First-principles data

monoclinic HfO₂, complex formed by barium at the hafnium position and fluorine at the oxygen position, O site in a shell of 3 Hf, mean radius 2.08 Å, charge states +1 and 0 with net moments of 0 μB and 1 μB respectively by DFT-HSE06 (remark: one charge is never the lowest (negative U); the host also self-traps holes; such energies were too low in their lab check) → E_opt (vertical), hole photoionization to the valence band from charge +1 5.48 eV
rutile TiO₂, rhenium at the titanium position, overall spin moment 3 μB when the defect charge is 0, 4 μB when it is -1 by HISS (remark: the spin is unsure; depends on the cell's size; such values missed their lab check) → vertical photoionization energy for electron emission from charge state -1 1.85 eV
ordered Hf₀.₅Zr₀.₅O₂ (Pc), complex formed by scandium at the hafnium position and a hydrogen interstitial, M_tot = 1 μ_B at q = +1, M_tot = 0 μ_B at q = 0, metastable state at q = +1 by DD-r²SCAN (remark: the host also self-traps holes; such values missed their lab check) → E_opt (vertical), hole photoionization to the valence band from charge +1 2.25 eV